Q: What does ωB97M-V//r2SCAN+rVV10 give for benzene adsorbed on amorphous SiO2 with 4.1 Si-CH3 per nm² (not dissociated, surface concentration 0.69E14 cm-2) (remark: not checked against measurements; one small patch, and a learned potential made the glass)?
A: The E$_{ad}$ (negative values indicate attraction to the surface) is -0.66 eV.

Q: What does ωB97M-V//r2SCAN+rVV10 give for HI on the 2×1 reconstructed Si(100) surface terminated by one H per dimer atom (not dissociated, surface concentration 0.85E14 cm-2) (remark: not checked against measurements)?
A: The E$_{ad}$ (negative values indicate attraction to the surface) is -0.20 eV.

Task: estimate the r2SCAN+rVV10 result for HCOOH adsorbed on β-Si3N4(0001) with 6.0 NH2 and 6.0 NH per nm² (coverage 0.67 per nm², intact) (remark: not checked against measurements).
Answer: E$_{ad}$ (negative values indicate attraction to the surface) -0.76 eV

Q: What does RPBE-D3//r2SCAN+rVV10 give for RuCp2 adsorbed on hydroxylated α-Al2O3(0001), with 15.3 bridging OH per nm² (not dissociated, surface concentration 0.73E14 cm-2) (remark: not checked against measurements)?
A: The E$_{ad}$ (negative values indicate attraction to the surface) is -0.87 eV.